Computed values

Task: estimate the rSCAN result for Mg1 N2 Si1 [R3m, rhombohedral] (biaxially strained by +1.5% in the (0001) plane) (remark: doubtful).
Answer: hole mass (harmonic mean over directions) 0.964 m_e

Q: What does DFT (PBE) give for ScAlN2 [C2/m]?
A: The hole mass (harmonic mean over directions) is 0.476 m_e.

Task: estimate the r2SCAN meta-GGA result for ordered Si$_{0.5}$Ge$_{0.5}$O$_{2}$ [P2$_{1}$/c, monoclinic] (biaxially strained by +0.75% in the (001) plane).
Answer: hole mass (harmonic mean over directions) 1.304 m_e, energy relative to the unstrained cell 1.348 meV/atom and mean in-plane stress, positive in tension 3.821 GPa

Q: What does DFT (PBEsol) give for Nb1 O6 Sc1 Sr2 [P4/mmm, tetragonal] (remark: doubtful)?
A: The hole mass (harmonic mean over directions) is 1.458 m_e.

Task: estimate the DFT (PBEsol) result for Mg4 O7 Zn3 [R3m, rhombohedral].
Answer: hole mass (harmonic mean over directions) 1.211 m_e and energy relative to the R-3m order with 43% unlike pairs 1.321 meV/atom

Q: What does r2SCAN meta-GGA give for Al1 O4 V1 [P6$_{3}$mc, hexagonal] (remark: doubtful)?
A: The hole mass (harmonic mean over directions) is 2.023 m_e.

Q: What does r2SCAN meta-GGA give for K2AgVS4 [Fddd]?
A: The hole mass (harmonic mean over directions) is 1.239 m_e.

Q: What does DFT (PBE) give for Ga1 O4 Rb1 Si1 [P6$_{3}$, hexagonal] (remark: doubtful)?
A: The hole mass (harmonic mean over directions) is 2.622 m_e.